{"compound": "palladium silicide Pd4Si", "space_group": "Cmmm", "method": "RPA@r²SCAN", "formation energy [eV per atom]": -0.4}
{"compound": "NiB", "space_group": "Cmcm", "method": "DFT (LDA)", "density of states within about 0.4 eV of the Fermi level [states/eV per atom]": 0.301}
{"compound": "Fe-Pt-Co-Ni compound Fe4Pt6CoNi", "space_group": "P4/mmm", "system": "superlattice period 2 + 2", "method": "DFT-r2SCAN", "density [g/cm³]": 15.29, "mean distance to the nearest neighbour [Å]": 2.664, "lattice constant a [Å]": 2.715, "lattice constant c [Å]": 44.55, "mean distance from Ni to its 12 nearest neighbours [Å]": 2.664, "mean distance from Co to its 12 nearest neighbours [Å]": 2.678}
{"compound": "Ca2CdZnSe2S2", "space_group": "Pmm2", "system": "superlattice period 1 + 1", "method": "DFT-PBEsol", "volume [Å³ per atom]": 28}
{"compound": "CdHgS2", "space_group": "P4/nmm", "system": "2 + 2 superlattice", "method": "DFT-HSE06", "computed band gap [eV]": 0.0}
{"compound": "Rb2Al2BiAsH2", "space_group": "Pm", "system": "superlattice period 3 + 3", "method": "r²SCAN+D4", "remark": "doubtful: it includes the strain energy of another functional's geometry", "formation energy [eV per atom]": -0.4}
{"compound": "Co-Ni-Ag compound Co4NiAg", "space_group": "Amm2", "method": "PET-OMat-S (machine-learned potential)", "volume [Å³ per atom]": 12}
{"compound": "Sc3AsS2", "space_group": "Immm", "method": "DFT-r2SCAN", "computed band gap [eV]": 0.0}
{"compound": "gold indium bismuth antimonide Au4In4BiSb", "space_group": "P-3m1", "system": "superlattice period 1 + 1", "method": "DFT-r2SCAN", "density of states within about 0.4 eV of the Fermi level [states/eV per atom]": 0.395}
{"compound": "Ta-Ga-Pt compound Ta6GaPt", "space_group": "Pm-3", "method": "DFT-PBEsol", "formation energy [eV per atom]": -0.3}
{"compound": "titanium ruthenium antimonide Ti2Ru3Sb2", "space_group": "R3m", "method": "DFT-PBEsol", "electron effective mass [electron masses]": 0.66}
{"compound": "Cu3FeSe2S2", "space_group": "P-42m", "system": "superlattice period 2 + 2", "method": "DFT (LDA)", "density of states within about 0.4 eV of the Fermi level [states/eV per atom]": 0.512, "spin polarisation near the Fermi level [%]": 42.10, "largest spin moment on one atom [μB]": 2.515, "magnetocrystalline anisotropy (positive for an easy axis) [meV/atom]": -0.014, "magnetocrystalline anisotropy per volume (positive for an easy axis) [MJ/m³]": -0.127, "orbital moment of the most magnetic element [μB]": 0.034}
{"compound": "HfZrTi2Ge2", "space_group": "P21/m", "system": "2 + 2 superlattice", "method": "rMS-RPBEl", "density of states within about 0.4 eV of the Fermi level [states/eV per atom]": 0.783}
{"compound": "hafnium zirconium tin sulfide HfZrSn2S8", "space_group": "P2/m", "system": "superlattice period 1 + 1", "method": "HSE06+D3(BJ)", "onset of strong absorption (10 per μm) [eV]": 2.387, "reflectance at 589 nm [%]": 28.38, "refractive index at 589 nm": 3.260, "extinction coefficient at 589 nm": 0.247, "refractive index at 193 nm": 2.998, "extinction coefficient at 193 nm": 1.683}
{"compound": "ZrTiAl6", "space_group": "P4/nmm", "system": "2 + 2 superlattice", "method": "DFT-r2SCAN", "volume [Å³ per atom]": 16}
{"compound": "Hf-Ta-Nb-Cr compound Hf2TaNbCr8", "space_group": "P-4m2", "system": "superlattice period 1 + 1", "method": "DFT-PBEsol", "computed band gap [eV]": 0.0}
{"compound": "scandium indium niobium oxide ScInNb2O8", "space_group": "P21", "system": "superlattice period 2 + 2", "method": "DFT-PBEsol", "mean electronic relative permittivity": 5.949, "long-wavelength refractive index (mean over directions)": 2.439}
{"compound": "Cu2As2SeS", "space_group": "Pmc21", "system": "superlattice period 1 + 1", "method": "DFT-r2SCAN", "volume [Å³ per atom]": 20}
{"compound": "Gd2VAsO8", "space_group": "I-4m2", "system": "superlattice period 1 + 1", "method": "DFT-PBEsol", "remark": "doubtful", "electron effective mass [electron masses]": 4.24}
{"compound": "CsRbCaMgSb2", "space_group": "Pmm2", "system": "superlattice period 1 + 1", "method": "DFT-r2SCAN", "mean distance from Cs to its 9 nearest neighbours [Å]": 4.020}
{"compound": "CsCl-type NdHg", "method": "HISS", "remark": "doubtful: the run may have ended in a false, metastable or unconverged electronic or spin state", "magnetic moment [μB per atom]": 2.1}
{"compound": "Zr2Mn2GaGeC2", "space_group": "P-6m2", "system": "superlattice period 1 + 1", "method": "AM05", "density of states within about 0.4 eV of the Fermi level [states/eV per atom]": 0.562, "spin polarisation near the Fermi level [%]": -10.13, "largest spin moment on one atom [μB]": 1.241}
{"compound": "Sr4AgAuO4F2", "space_group": "C2/m", "method": "HISS+SOC", "hole mass (harmonic mean over directions) [m_e]": 1.636}
{"compound": "Mo6RhGa", "space_group": "Pm-3", "method": "PET-OMat-S (machine-learned potential)", "bulk modulus [GPa]": 226}
{"compound": "gold indium tin antimonide AuIn2Sn2Sb", "space_group": "P2/c", "system": "superlattice period 2 + 2", "method": "r²SCAN+D3(BJ)-ATM", "density of states within about 0.4 eV of the Fermi level [states/eV per atom]": 0.404}
{"compound": "Hf2SiGeO8", "space_group": "I-4m2", "system": "superlattice period 1 + 1", "method": "MACE-MPA-0 (machine-learned potential)", "volume [Å³ per atom]": 11}
{"compound": "BaLa2Co", "space_group": "R3m", "method": "r²SCAN+rVV10", "density of states within about 0.4 eV of the Fermi level [states/eV per atom]": 0.988}
{"compound": "copper aluminum gallium oxide Cu2AlGaO4", "space_group": "P-3m1", "system": "superlattice period 1 + 1", "method": "DFT-HSE06", "remark": "doubtful: two programs disagree under PBEsol", "hole mass (harmonic mean over directions) [m_e]": 2.842}
{"compound": "AgAlGaS3Br", "space_group": "Pm", "system": "superlattice period 2 + 2", "method": "DFT (LDA)", "remark": "doubtful: it includes the strain energy of another functional's geometry", "formation energy [eV per atom]": -0.8}
{"compound": "ordered LaGe0.25Si0.75", "space_group": "Pmm2", "method": "SCAN+rVV10", "density of states within about 0.4 eV of the Fermi level [states/eV per atom]": 0.754}
{"compound": "Ni2BiSb", "space_group": "Amm2", "method": "MVS", "computed band gap [eV]": 0.0}
{"compound": "Ba-Pb compound BaPb2", "space_group": "P-3m1", "method": "DFT-PBEsol", "shear modulus (Hill average) [GPa]": 16.60, "Young's modulus (Hill average) [GPa]": 42.72, "elastic constant C11 [GPa]": 65.68, "elastic constant C12 [GPa]": 23.94, "elastic constant C13 [GPa]": 24.00, "elastic constant C33 [GPa]": 37.11}